DFT results

formula & symmetry & experimental value & functional & remark & result \\
\hline
triclinic Co2 Mo1 Nb1 S6 & P1, #1 & - & r²SCAN+rVV10 & the magnetic order is undecided & largest atomic moment 1.98 μB; magnetisation 0.00 T; size of the spin polarisation at Fermi level 0.00 % \\
orthorhombic Cr1 F7 Sn1 & Imma, #74 & - & r²SCAN+U+rVV10 & - & magnetic moment 0.00 μB/atom \\
monoclinic Co1 Rh1 Te6 Zr1 & P2$_1$/m, #11 & - & r²SCAN+rVV10 & the magnetic order is undecided & largest atomic moment 0.57 μB; magnetisation 0.02 T; size of the spin polarisation at Fermi level 38 %; lead of parallel spins over the best other order 0.0 meV per magnetic atom \\
trigonal N3 Sc2 V1 & P-3m1, #164 & - & r2SCAN & - & density 4.85 g/cm³; energy above competing phases 42 meV/atom; cohesive energy 6.38 eV/atom; states at Fermi level 0.17 per eV per atom \\
monoclinic Cu4 O4 V1 & C2/c, #15 & - & r²SCAN+U & - & density 5.95 g/cm³; energy above competing phases 59 meV/atom \\
H2B4O7 & P21 & H2B4O7 (phase not stated): formation enthalpy -676.5 kcal/mol (298 K) & a learned potential, on a structure that the potential relaxed and DFT didn't & - & volume by a learned potential, on a structure that it relaxed and DFT didn't 7.43 Å³ per atom; formation energy by a learned potential, on a structure that it relaxed and DFT didn't -2.315 eV per atom; energy above rivals by a learned potential, on a structure that it relaxed and DFT didn't 25 meV per atom \\
tetragonal Cs1 F2 Li1 & I4/mcm, #140 & - & HSE06 & - & calculated band gap 7.07 eV \\
tetragonal Al2 Fe1 Mn1 & I4/mmm, #139 & - & PBEsol & - & bulk modulus 167 GPa \\
hexagonal Cu5 Mn1 O13 Sc6 & P-6m2, #187 & - & r²SCAN+U & - & bulk modulus 156 GPa \\
orthorhombic As2 Au2 Ca1 Sr1 & Imm2, #44 & - & r2SCAN & - & magnetic moment 0.00 μB/atom \\
monoclinic Al1 Cu1 Hg3 O5 & P2$_1$, #4 & - & r2SCAN & - & density 9.15 g/cm³; energy above competing phases 33 meV/atom; cohesive energy 3.46 eV/atom \\
monoclinic Ca2 Cu3 Mn2 Se8 Zn1 & Cm, #8 & - & r2SCAN & - & formation energy -0.93 eV/atom \\
tetragonal Al1 Ge4 & I4$_1$/a, #88 & - & r2SCAN & - & volume 23.4 Å³/atom \\
rhombohedral In1 Sb1 Te1 & R-3m, #166 & - & r²SCAN+rVV10 & - & shear modulus 14 GPa; Young's modulus 35 GPa \\
monoclinic Bi2 Cs1 O6 V1 & P2$_1$/m, #11 & - & r²SCAN+rVV10 & - & density 6.39 g/cm³; energy above competing phases 45 meV/atom; cohesive energy 4.73 eV/atom \\
orthorhombic Au$_2$CmBr$_5$ & Pmmn, #59 & - & r²SCAN+rVV10 & - & formation energy -0.96 eV/atom \\